We ran DD-PBE0 on HSE06 geometries on Sn on In's site next to interstitial O in bixbyite In2O3 (Ia-3) (charge 0, spin 1/2, on the In site with 6 O at a mean 2.19 Å, about C1 symmetry, nucleus: In with 6 O at 2.11 to 2.22 Å, 2.11 Å from the atom with the most spin) (remark: this charge is never the stable one) and found that its quadrupole coupling eQVzz/h of ¹¹⁵In is 192 MHz and its net spin on the atom (in its Voronoi cell) is -0.006 electrons.